Task: estimate the r²SCAN result for AuScS2 [R-3m].
Answer: magnetization M 0.0 μB/atom

Task: estimate the r2SCAN+rVV10 result for Sr2CdTeO6 [P21/c].
Answer: mass density 6.23 g cm⁻³, energy relative to the most stable decomposition products -34 meV atom⁻¹ and atomisation energy per atom 4.73 eV atom⁻¹

Q: What does r²SCAN give for CuBSeS [I212121]?
A: The atomic volume is 15 Å^3/atom.

Task: estimate the HSE06+D3 result for Na2PdSe2 [Cmc21].
Answer: calculated minimum direct energy gap 2.21 eV, calculated Eg^SOC 1.57 eV, mass density 4.96 g cm⁻³ and energy relative to the most stable decomposition products -43 meV atom⁻¹

Task: estimate the r²SCAN result for Er2Ti2O7 [Fd-3m].
Answer: formation energy -3.7 eV atom⁻¹

Q: What does vdW-DF-cx give for PbNdO [P4/nmm]?
A: The atomic volume is 22 Å^3/atom.

Task: estimate the r²SCAN result for CaTi4N5 [I4/m].
Answer: magnetization M 0.0 μB/atom

Task: estimate the HSE06 result for CuInTeS [Cc] (carriers: holes).
Answer: mh* in the lightest direction (HSE06) 0.33 m_0, HSE06 hole effective mass along the heaviest direction 1.50 m_0, assured m*_DOS,h (HSE06) 0.62 m_0, hole Fermi surface complexity factor (HSE06) 1.0, assured Nv*K* for holes (HSE06) 1.0 and minimum same-k energy spacing between the topmost valence band and the next near the valence band maximum in HSE06 0.05 eV